Q: What does HSE06 on r2SCAN geometries give for an In atom (bonded to 6 O; 2.79 Å from the defect) at interstitial H (charge +1; as a hydroxyl; nearest metals Zn at 2.2 Å, Zn at 2.5 Å, In at 2.6 Å, In at 2.6 Å and In at 2.8 Å) in amorphous In-Zn-O with In:Zn = 1:2 (remark: such values missed their lab check, which had only other elements; a learned potential made the glass; the sign means little, as η is near 1)?
A: The C_Q(¹¹⁵In) is 171 MHz.

Q: What does transition-state theory with Eckart tunneling on ωB97M-V//ωB97X-D3(BJ) give for the gas-phase abstraction reaction of Ta(CH3)3Cl2 with CH3 to give Ta(CH3)3Cl and CH3Cl (remark: not checked against measurements; strong spin-orbit coupling is left out)?
A: The common logarithm of the limiting high-pressure reaction probability per collision at 100 °C is -15.5, the common logarithm of the limiting high-pressure reaction probability per collision at 200 °C is -12.9, the common logarithm of the limiting high-pressure reaction probability per collision at 300 °C is -11.2 and the common logarithm of the limiting high-pressure reaction probability per collision at 400 °C is -10.0.

Task: estimate the r2SCAN with HSE06 band edges result for Ce on Be's site in wurtzite BeO (P63mc) (remark: not checked against measurements).
Answer: highest thermodynamically stable charge state 2 e and lower end of the stable charge-state range -3 e

Task: estimate the RPBE on r2SCAN geometries result for solute K atoms in cubic tungsten (W) (No. 229) (remark: the same calculation in r2SCAN missed its lab check on differences between solutes).
Answer: activation energy for vacancy-mediated diffusion at equilibrium, referenced to the most stable site 4.25 eV

Q: What does HSE06 give for C on N's site next to Mg on Al's site in wurtzite AlN (P63mc) (charge 0, spin 1, about Cs symmetry, nucleus: N with 4 Al at 1.87 to 1.92 Å, 3.11 Å from the atom with the most spin, mean of 2 alike) (remark: the ground state is unsure)?
A: The ¹⁴N HFC principal value Aii (lowest in magnitude) is 0.19 MHz, the intermediate-magnitude principal value of the ¹⁴N hyperfine tensor is 0.20 MHz, the A(¹⁴N) principal value (largest in magnitude) is 5.66 MHz and the core spin-polarisation contribution to the ¹⁴N Fermi contact term is -1.70 MHz.

Task: estimate the HSE06 result for W_Si in orthorhombic silicon carbodiimide nitride (Si2CN4) (No. 41) (atoms exchanged with reservoirs of the pure elements) (remark: a hybrid suits this metal reservoir poorly; not checked against measurements).
Answer: defect formation energy with EF halfway between the VBM and CBM 4.74 eV, most stable charge state with the Fermi level at midgap 0.00 e, formation energy in the +2 charge state with the Fermi level at the valence band maximum 0.74 eV, formation energy in the +1 charge state with the Fermi level at the valence band maximum 2.08 eV, formation energy in the 0 charge state with the Fermi level at the valence band maximum 4.74 eV and formation energy in the -1 charge state with the Fermi level at the valence band maximum 9.10 eV

Q: What does HSE06 on r2SCAN geometries give for an H atom (neighbours In at 1.80 Å (which has 5 O), In at 2.25 Å (5 O), In at 2.35 Å (5 O); nearest O at 2.28 and 2.45 Å) at an O vacancy with one H 3.4 Å away (charge -1; as H on metal; the missing O was bonded to 3 In and 1 Ga; the metals nearest to the vacant site are Ga at 1.5 Å, Zn at 1.9 Å, Ga at 2.2 Å, Zn at 3.2 Å and Ga at 3.3 Å) in glassy InGaZnO4 (remark: such values missed their lab check, which had only other elements; a learned potential made the glass; metals trap two of the electrons, and in HSE06 such forms are almost never as stable as charge +1)?
A: The ²H C_Q is 0.042 MHz and the electric field gradient asymmetry parameter is 0.14.

Task: estimate the HSE06 on r2SCAN geometries result for an O atom (bonded to 4 In at 2.13 to 2.23 Å) in amorphous In-Zn-O with In:Zn = 5:1 (melt-quench model no. 5, without defects) (remark: such values missed their lab check; a learned potential made the glass).
Answer: electric quadrupole coupling constant C_Q of the O-17 nucleus 2.24 MHz

Q: What does HSE06 give for the Sc_Hf–Y_Zr complex in HZO (HfZrO4) (No. 7) (polar orthorhombic phase, Hf and Zr in alternate (001) planes, charge -1, spin 1/2, about C1 symmetry, nucleus: O with 1 Sc at 2.12 Å, 1 Hf at 2.17 Å and 1 Y at 2.37 Å, with the most spin) (remark: this charge is never the stable one)?
A: The isotropic part of the ¹⁷O hyperfine tensor is -46.6 MHz, the ¹⁷O anisotropic HFCC A_aniso (A∥ = A_iso + 2A_aniso) is -117 MHz, the quadrupolar coupling constant χ of oxygen-17 is -13.6 MHz, the asymmetry parameter η is 0.10, the Voronoi spin population of the atom is 0.777 electrons and the local s-channel spin population (PAW-sphere projection) is 0.011 electrons.

Task: estimate the r2SCAN+rVV10 result for the band of the O-H stretch of weakly hydrogen-bonded OH bonded to Si (the lower in wavenumber of 2 such; 2 modes per cell) at the reacting site before the step O-SiMe3* + Si2Cl6 → O-Si(SiCl3)Cl2* + SiMe3Cl (earlier: SiMe3(NMe2) binds at O-H and loses NMe2 as HNMe2; SiCl3 = trichlorosilyl) on α-cristobalite SiO2(101) with 4.9 single silanols per nm² (1.6 nm² cell) (remark: such values missed their lab check in r2SCAN+rVV10).
Answer: harmonic wavenumber of the lowest mode in the band 3689 cm^-1 and upper end of the band's harmonic frequency range 3697 cm^-1

Task: estimate the r²SCAN result for Cl migration along the N-terminated Ir(111)/TiN(111) coincidence interface (16:13 coincidence cell, rotation angle 13.9°, TiN strained by 0.8% and 0.8%) (remark: this method missed its lab check; an idealized interface).
Answer: segregation energy, E_seg, with respect to the most stable bulk site in Ir (negative for attraction) -3.77 eV

Task: estimate the r²SCAN result for an O atom (bonded to 3 Ga; 3.26 Å from the defect) at an O vacancy (charge +2; the missing O was bonded to 3 Ga; nearest metals Ga at 1.8 Å, Ga at 2.0 Å, Ga at 2.3 Å, Ga at 2.5 Å and Ga at 3.2 Å) in amorphous In-Ga-O with In:Ga = 1:5 (remark: not checked against measurements; a learned potential made the glass; includes a lasting rearrangement of the glass; without the cell's charged background, about 0.2 eV higher per unit of positive charge; with the core hole its sign may differ).
Answer: O 1s BE shift (initial state only) vs. mean O BE of the defect-free film 0.52 eV and initial-state O 1s core-level binding energy shift relative to the same atom in the defect-free structure 0.11 eV

Q: What does HSE06 ΔSCF on r2SCAN+rVV10 geometries give for a Cl atom (in ClH2Si; bonded to Si) of reacted SiH2Cl2 (split into ClFH2Si (with F from the slab, with no bond to the surface) and Cl (on Zn)) on wurtzite ZnO(10-10) fluorinated to 11.9 F/nm² (adsorbate coverage of 0.75 per nm²) (remark: its lab check passed, but had no case like this; the surface is metastable, as it has a lower form; other products may be lower)?
A: The Cl 2p3/2 core ionization energy (relative to the vacuum level of the surface with no adsorbate, calibrated using one experimental peak) is 206.30 eV.

Task: estimate the HISS result for the Sb_Si–C_i complex in c-silicon (spin magnetic moments of 0 and 1 μB in charge states +1 and 0, respectively) (remark: such values missed their lab check).
Answer: Eem^vert (e⁻ capture, initial q = +1) 0.43 eV, vertical optical transition energy for electron ionization at q = 0 0.74 eV, vertical luminescence energy for valence-band hole capture, initial defect charge 0 0.68 eV and vertical optical ionization energy, hole to the valence band, initial charge state +1 1.00 eV

Q: What does r2SCAN-D4/SMD//B3LYP-D4 give for the aqueous cleavage of the Ge-O bond of Ge(OH)3-OGe(OH)3 (a cluster model of GeO2) by acid hydrolysis with H3O⁺ (2 further explicit waters, etchant at 1 mol/L, associative path) (remark: this method missed its lab check; probably too high, as the hydronium must stay beside the bond)?
A: The G_rel of the reactant complex (RC) at 25 °C, with the infinitely separated reactants set to zero is 10.2 kJ/mol, the free energy of the Ge–O bond-forming transition state TS1 relative to the isolated reactants at 25 °C is 33.7 kJ/mol, the ΔG of the first intermediate (adduct) vs. separated reactants at 25 °C is 30.4 kJ/mol, the ΔG(separated reactants → adduct Int2) at 25 °C is 38.5 kJ/mol and the relative free energy of the product complex (PC) at 25 °C, with the sum of the isolated reactants set to zero is 18.5 kJ/mol.

Q: What does r²SCAN give for an unsupported nanowire of diameter 0.46 nm with its axis along [100], made of tetragonal ditungsten nitride (W2N) (No. 141) (6 atoms per unit cell, composition W4N2, T = 300 K, transport along the wire axis) (remark: not checked against measurements; magnetic here, unlike the bulk, perhaps spuriously; another spin state competes)?
A: The ballistic conductance is 2.42 G₀, the ballistic Landauer conductance per cross-sectional area G/A is 1.11 ×10¹⁵ S/m², the ballistic conductance per unit area relative to bulk is 1.26, the relative conductivity σ/σ_bulk (constant-τ approximation, same τ for both) is 1.67 and the majority-spin fraction of the ballistic conductance is 41 %.

Task: estimate the HSE06 result for the C_O–La_Hf complex in ferroelectric orthorhombic hafnia (charge 0, spin 1/2, on the O site with 4 Hf at a mean 2.18 Å, about C1 symmetry, nucleus: Hf with 7 O at 1.99 to 2.61 Å and 1 C at 2.14 Å, 2.14 Å from the atom with the most spin) (remark: the electron may be partly the host's own; the isotropic part lacks core polarization).
Answer: Hf-177 isotropic HFCC -17.4 MHz and ¹⁷⁷Hf dipolar HFC A_dip (A∥ = A_iso + 2A_dip) 1.01 MHz

Q: What does r²SCAN give for vacancy-mediated migration of Bi in orthorhombic titanium disilicide (TiSi2) (No. 70) (Si sublattice, paired with V_Si, lattice parameters a < b < c, rich limits at the elemental references or the onset of spontaneous vacancy formation, other compounds not considered) (remark: this method missed its lab check; diffusion in real samples may be far faster)?
A: The activation energy for diffusion including vacancy formation in the titanium-rich limit is 2.11 eV and the activation energy for diffusion including vacancy formation in the silicon-rich limit is 2.91 eV.

Task: estimate the r2SCAN on HSE06 geometries result for Rh_Ti in tetragonal STO (No. 140) (charge 0, spin 1/2, about C1 symmetry, nucleus: Rh with 6 O at 1.93 to 2.01 Å, part of the defect and with the most spin) (remark: transition-metal guests' couplings missed their lab check; some of the distortion may be the host's own; the orbital term is left out, and may be large).
Answer: ¹⁰³Rh isotropic hyperfine coupling constant A_iso 40.5 MHz and anisotropic ¹⁰³Rh hyperfine constant b (A∥ = a + 2b) 20.2 MHz

Q: What does r2SCAN+rVV10 give for a neutral As atom on Sb's site in GaSb(110) surface without adsorbates (surface cell area 1.58 nm²)?
A: The mean As–host bond length with As in the top atomic layer is 2.46 angstrom, the mean As–host bond distance with As in the 2nd atomic layer is 2.49 angstrom, the avg. As-host bond length (As in atomic layer 3) is 2.51 angstrom, the average arsenic–host bond distance in the fourth atomic layer is 2.50 angstrom and the average As–host bond length for As in the sixth atomic layer is 2.50 angstrom.

Q: What does r2SCAN ΔSCF on r2SCAN+rVV10 geometries give for a Br atom (bonded to Al of the surface) of reacted HBr (split into Br (on Al) and H (on O)) on bare amorphous Al2O3 (coverage 0.90 per nm²) (remark: its lab check passed, but had no case like this; one small patch, and a learned potential made the glass; other products may be lower)?
A: The Br 3d5/2 core ionization energy (relative to the vacuum level of the surface with no adsorbate, calibrated using one experimental peak) is 74.62 eV.

Q: What does transition-state theory on HSE06//r2SCAN+rVV10 give for a single Mn adatom on monolayer 1T-SnS2 (remark: the same calculation in r2SCAN+rVV10 missed its lab check on barriers; the program warned about an electronic state; may depend on the cell and k-mesh; the prefactor is assumed, and may be tenfold off)?
A: The surface-diffusion hop rate per path, lowest-barrier direction, 25 °C is 6e-08 s⁻¹, the surface-diffusion hop rate per path, lowest-barrier direction, 100 °C is 0.00079 s⁻¹, the surface-diffusion hop rate per path, lowest-barrier direction, 250 °C is 43 s⁻¹ and the surface-diffusion hop rate per path, lowest-barrier direction, 400 °C is 19000 s⁻¹.

Task: estimate the r2SCAN molecular dynamics result for one impact of a neutral 50 eV Ar atom on clean (111)-oriented copper surface (polar angle of incidence 55°, impact parameters of 1.03 Å and 1.82 Å with respect to two first-layer Cu atoms, surface temperature 0 K, depth counted downward from the top host atom) (remark: one trajectory, not a mean).
Answer: projectile kinetic energy at 100.5 fs 36.23 eV

Q: What does r2SCAN+rVV10 give for a single Ru adatom on bare rutile TiO2(110) (remark: the adatom is metastable, as it's lower once it enters or rearranges the surface; depends on the slab's thickness)?
A: The shortest interatomic distance to O at the equilibrium adsorption site (lowest in energy) is 1.98 angstrom, the adsorption height at the most stable site, measured from the clean surface's topmost atom is 0.38 angstrom, the Bader charge at the most stable site is 0.52 e and the Hirshfeld spin moment (absolute value) of the adsorbed atom at its global-minimum adsorption site is 0.00 μB.

Q: What does LAK on r2SCAN geometries give for a Zn atom (neighbours O at 1.97, 2.02 and 2.12 Å; H at 1.61 Å; nearest metal Ga at 2.86 Å; 1.61 Å from the defect) at an O vacancy holding two H (charge 0; as two H on metals; the missing O was bonded to 1 Ga and 3 Zn; nearest metals Zn at 1.7 Å, Zn at 2.0 Å, Ga at 2.3 Å, Zn at 2.9 Å and Ga at 3.2 Å) in amorphous multicomponent oxide with In, Ga and Zn cations in a mole ratio of 1:3:2 (remark: such values missed their lab check; a learned potential made the glass; the sign means little, as η is near 1)?
A: The ⁶⁷Zn NMR quadrupolar coupling parameter C_Q is -22.2 MHz and the electric field gradient asymmetry parameter is 0.97.

Task: estimate the harmonic transition-state theory on RPBE//rev-vdW-DF2 result for the reaction SiH3N(CH3)2* → N(CH3)2* + SiH3* on Si-terminated TaSi2(10-12) precovered with 3.9 N(CH3)2 per nm² (1.53 nm² surface supercell) (remark: an adsorbed state may be short-lived; it may split as it lands; the barrier may be far too high, as the path may not begin at the reactant's lowest pose; the layer rearranges into a higher form than its reference, and a lower one may exist; a lower path, on which other bonds change too, may exist; may be too fast, as any rise to the separated fragments isn't counted; the reactant is unbound in this method, so this means little).
Answer: log10 kf(200 °C) in s⁻¹ -10.7, log10 kf(300 °C) in s⁻¹ -7.1 and log10 kf(400 °C) in s⁻¹ -4.6

Task: estimate the transition-state theory on r2SCAN+rVV10 result for a single Sn adatom at an A step (with a square microfacet) of Re(0001) (remark: this method missed its lab check on barriers).
Answer: hopping rate per path for step descent at 25 °C 5.1e+08 s⁻¹, hopping rate per path for step descent at 100 °C 2.6e+09 s⁻¹, hopping rate per path for step descent at 250 °C 1.6e+10 s⁻¹ and hopping rate per path for step descent at 400 °C 4.4e+10 s⁻¹

Q: What does r2SCAN+rVV10 give for HCOOH adsorbed at the bare (110) facet of InP (adsorbed without dissociation, 0.68/nm²) (remark: this method missed its lab check)?
A: The binding energy to the surface (negative if bound) is -0.99 eV.

Q: What does r2SCAN molecular dynamics give for the recoil ejection of O from the surface of rearranged form of bare monoclinic ZrO2(001) (kick along the outward normal to the O atom, which has 3 O-Zr bonds to the surface and lies 1.62 Å below the highest atom, 1.07 nm² cell at 0 K, one trajectory after a recoil of 12.44 eV)?
A: The sphere-integrated magnetic moment on the O after 40.57 fs is 1.07 μB, the sphere-integrated magnetic moment on the O after 50.78 fs is 1.21 μB, the sphere-integrated magnetic moment on the O after 62.64 fs is 1.29 μB, the sphere-integrated magnetic moment on the O after 78.47 fs is 1.33 μB and the sphere-integrated magnetic moment on the O after 96.2 fs is 1.34 μB.

Task: estimate the r2SCAN on r2SCAN+rVV10 geometries result for P-substituted 2H-WSe2 (P63/mmc, 1% of Se replaced, N_P = 3.2×10²⁰ cm⁻³) (bulk layered host at its undoped r2SCAN+rVV10 lattice constants, regularly spaced neutral dopants, without spin-orbit effects) (remark: not checked against measurements).
Answer: Fermi-surface spectral weight of the unfolded band 67 %, P-derived fraction of the band at the Fermi level EF 6.9 % and projected weight of the undoped band on the atom to be replaced, at the Fermi surface 0.3 %

Q: What does r2SCAN ΔSCF on r2SCAN+rVV10 geometries give for an O atom (in CO; bonded to C; O-C 1.15 Å) of reacted Cr(CO)6 (split into C4CrO4 (on Rh) and 2 × CO (on Rh)) on bare (111)-oriented rhodium surface (adsorbate coverage of 1.01 per nm²) (remark: not checked against measurements; other products may be lower)?
A: The O 1s binding energy shift relative to O bonded to C in gas-phase Cr(CO)6 (work function of the adsorbate-free surface added) is -2.77 eV, the O 1s BE shift, initial-state part (adsorbate-free surface WF added, reference: O bonded to C in gas-phase Cr(CO)6) is -0.42 eV and the O 1s BE shift due to final-state effects, referenced to O bound to C in Cr(CO)6 vapor (WF of the adsorbate-free surface added to the BE) is -2.35 eV.

Q: What does rev-vdW-DF2 give for OH on Mo(321) precovered with 1.2 ethylbenzene molecules per nm² (1.67 nm² cell, PhEt: ethylbenzene) (remark: this method missed its lab check on clean surfaces)?
A: The ΔE_form (ref. H2O(g) and H2(g)) is -1.78 eV.